Computed values

amorphous Zn77Ge23 oxide by r²SCAN (remark: a learned potential made the glass) -> static dielectric constant 11.9